DFT results

Task: estimate the r²SCAN result for ScRh2Ge in P4/mmm.
Answer: lightness (L*) 76, a* (CIELAB colour) 0.00, colour coordinate b* -4 and metric chroma C*ab 4